We ran transition-state theory on PBE0-D3(BJ) on the gas-phase reaction Y(Me-amd)3 + H2O → Y(OH)(Me-amd)2 + HMe-amd (Me-amd: N,N'-dimethylacetamidinato) (remark: not checked against measurements; the saddle lies below the separated products; the reactants first form a complex; the barrier from the reactants' complex may be much higher) and found that its log10 of the pseudo-first-order rate constant in s⁻¹ at 100 Pa of co-reactant and 400 °C is 6.8.